Calculated properties

## amorphous SiO$_2$ bearing 4.1 OH groups per square nanometer, C atom (in C7H9O2Si; bonded to 3 H and O) of the adsorbed product of the step O-SiPh(OMe)2* + H2O → O-SiPh(OH)(OMe)* + MeOH (earlier: SiPh(OMe)3 binds at O-H and loses OMe as MeOH), coverage 0.69 per nm²
r²SCAN ΔSCF on r²SCAN+rVV10 geometries results
remark: not checked against measurements; one small patch, and a learned potential made the glass; the surface is metastable, as it has a lower form; the product may have lower forms
core-level C 1s binding-energy shift (relative to C bonded to 3 H and O in gaseous SiPh(OMe)3): 0.28 eV
initial-state part of the C 1s shift (relative to C bonded to 3 H and O in gaseous SiPh(OMe)3): 0.77 eV
final-state (screening) part of the C 1s shift (relative to C bonded to 3 H and O in gaseous SiPh(OMe)3): -0.49 eV

## non-crystalline InGaZnO$_4$ formed by cooling at 3 kelvin per picosecond, O atom (neighbours Ga at 1.86 Å (which has 5 O), Zn at 1.88 Å (5 O), In at 2.10 Å (6 O), Zn at 2.15 Å (5 O)), defect-free, quenched sample 3, 1 eV broadening, energy scale calibrated to ZnO's measured peak
LAK with a full core hole on r²SCAN geometries results
remark: such values missed their lab check; a learned potential made the glass
onset of the O K-edge absorption (where the cross-section reaches 0.25 Mb): 532.31 eV
centroid of the O K-edge absorption (over 528 to 548 eV): 539.42 eV
peak energy of the O K-edge absorption (1st of 3 peaks): 534.3 eV
peak energy of the O K-edge absorption (2nd of 3 peaks): 539.0 eV
peak energy of the O K-edge absorption (3rd of 3 peaks): 541.3 eV

## bare Ru(0001) slab, reaction AlMe3 → C3H8Al* + H* (by C-H scission; AlMe3 = trimethylaluminium) at a full inhibitor layer of butanethiol (bound by BuSH → C4H9S* + ½ H2; 5.7 per nm²), less one molecule per cell,, 1.57 nm² cell, gas at 10 Pa
transition-state theory on rev-vdW-DF2//r²SCAN+rVV10 results
remark: not checked against measurements; from a constrained structure, not a true saddle; other bonds change too; the top may be a constrained point on the way into the layer; with estimated vibrations
log10 of the reverse rate constant in s⁻¹ (250 °C): -0.9

## diamond cubic silicon (Fd$\bar{3}$m), B–N defect pair (B$_{\mathrm{Si}}$–N$_{\mathrm{Si}}$), charge -1, spin 1/2, about C3v symmetry
PBEsol on HSE06 geometries results
remark: sensitive to the k-mesh
net spin on all the B atoms: 0.24 electrons
net spin on all the N atoms: 0.03 electrons
net spin on all the Si atoms: 0.73 electrons